DFT results

According to optB88-vdW, Ta substituting for W in delta-WN (P-6m2) (1 in 18) (remark: doubtful: it includes the strain energy of another functional's geometry) has a ΔE_sub of -2.24 eV.

At the PBE level, the As₂CdO₆(112̄0) surface (P3̄1m) (4.9 Å film) shows a VBM depth below vacuum of 7.44 eV.

At the r2SCAN level, the ordered PbS₀.₅Se₀.₅(112̄0) surface (R3̄m) (8.6 Å film) shows a surface formation energy of 0.29 J m-2.

At the MACE-MPA-0 (machine-learned potential) level, GaIn₃P₃Sb (Amm2) shows a mean atomic volume of 27.2 Å3/atom.

At the PBEsol level, the SiTi(1 0 0) surface (Cmmm) (7.2 Å film) shows an electron work function of 3.95 eV.

According to r2SCAN+D3(BJ), the KS₂Y(112̄0) surface (R3̄m) (4.1 Å film) has a surface formation energy of 0.71 J m-2.

According to LDA, the P_{C} defect (site 1 of 5) in CSi (P3m1) (1 in 20) (remark: doubtful) has a total spin magnetic moment of the cell of 0.000 μB and a maximum spin magnetic moment on a single atom of 0.000 μB.

At the PBEsol level, Be₄HfSi₄Ti₃ (P2/m) shows a unit-cell edge length a of 6.356 Å, a lattice parameter b of 3.668 Å and a c lattice constant of 6.576 Å.